compound	symmetry	system	method	remark	result
Hf₃Zr₄N₇	R3	S at the N position (site 2 of 3), 1 out of 14	MACE-MPA-0 (machine-learned potential)	-	substitution energy E_sub 2.08 eV
Ag₇Al	Pmmm	Pb at the Ag position (site 3 of 4), 1 out of 28	r²SCAN	-	density of electronic states g(E) within roughly 0.4 eV on either side of the Fermi level 0.271 states/eV per atom
VCr₂Mn	I4/mmm	(100) facet, 8.0 Å thin film	HSE	doubtful: it includes the strain energy of another functional's geometry	E_surf 3.74 J/m²
SnSi₃CGe₃	Pm	-	BEEF-vdW	-	density of electronic states g(E) within roughly 0.4 eV on either side of the Fermi level 0.070 states/eV per atom
Ag4Zn2Ga5	C2/m	(001) surface, 12.6 Å film	HSE	-	density of electronic states g(E) within roughly 0.2 eV on either side of the Fermi level 0.307 states/eV per atom
Ti₁₃Ni₂	P1̄	-	PET-OMat-S (machine-learned potential)	without LO-TO splitting	ω_max(Γ) 276 cm⁻¹
Ta2VO6	P42/mnm	Bi substituting for V, 1 in 4	r²SCAN	not the ground state	a-axis lattice constant 4.818 Å; lattice parameter c 9.286 Å; avg. dopant–NN distance (6 neighbors) 2.284 Å; relative change in volume per atom 3.886 %
ordered Sn₀.₃Ge₀.₃Si₀.₄	Cm	neutral missing Ge atom (next to 1 Ge and 3 Si), 30-atom cell, chemical potentials of the pure elements	SCAN	doubtful: it includes the strain energy of another functional's geometry	energy of formation 2.07 eV